DFT results

Calculations on monoclinic Ti4Co3NiSi4 [Pm] with r²SCAN yield an avg. distance from Co to its 4 NNs of 2.288 Å and an avg. distance from Ni to its 4 NNs of 2.308 Å.